Simulation summary

Task: estimate the r2SCAN+U result for NiNb2O4(SeO3)2 (P-1).
Answer: formation energy from the elements -1.9 eV/atom

Q: What does Boltzmann equation in r2SCAN+rVV10 give for Mg2Ga2TeS4 (P-3m1)?
A: The proportion of κL due to wave-like phonon tunnelling at 300 K (Boltzmann equation, r2SCAN) is 2.41 % and the mean phonon Γ/ω (r2SCAN+vdW, 300 K) is 2.0 %.

Task: estimate the time-dependent r2SCAN result for URuSb (P-62m).
Answer: energy of the dominant peak in the electron energy-loss spectrum from time-dependent DFT 17.8 eV

Q: What does r2SCAN+rVV10 give for Li2Tl2GeTe4 (C222)?
A: The volume is 32 Å³/atom.

Q: What does AMSET without the carriers' screening of phonons (r2SCAN's bands fitted to HSE06's, with spin-orbit coupling) give for CdAlSbTe (R3m)?
A: The thermoelectric power from AMSET for 10¹⁹ electrons/cm³ at 600 K is -141 μV K⁻¹, the Fröhlich scattering rate for electrons in the pristine material at 600 K is 28.8 per ps and the POP share of the total electron scattering rate at 600 K (pure crystal) is 93 %.

Task: estimate the HSEsol, of the electrons alone, at long wavelengths result for Ba3Mo2O9 (C2/c).
Answer: refraction index 2.093 and birefringence 0.119

Task: estimate the r²SCAN result for the (0 0 1) facet of La2ZnBi4 (P-4m2).
Answer: specific surface energy 0.8 J/m2

Q: What does r²SCAN give for the (1 1 2) facet of SrPdIn (Pnma)?
A: The specific surface energy is 0.8 J/m2.

Q: What does r²SCAN give for Cu6TaNbS8 (P-4m2)?
A: The density is 4.58 g/cm3, the energy relative to competing phases is 0 meV/atom and the cohesive energy of the solid is 4.56 eV/atom.

Q: What does r2SCAN+rVV10 give for CdPb2As2 (R-3m)?
A: The formation energy from the elements is -0.1 eV/atom.

Task: estimate the r²SCAN result for CuAl3As2Se2 (P-4m2).
Answer: formation energy from the elements -0.7 eV/atom

Q: What does Boltzmann equation in r2SCAN, with O's mass set to 64 give for CaFeOSe (Pnma) (temperature: 300, mass of: O, mass: 64.0) (remark: without scattering by spins)?
A: The r2SCAN lattice thermal conductivity κ_lat in the b direction at 300 K from the Boltzmann transport equation with one element's mass altered is 4.88 W/m-K and the lattice thermal conductivity along the c axis at 300 K (BTE, r2SCAN, one element's mass modified) is 3.56 W/m-K.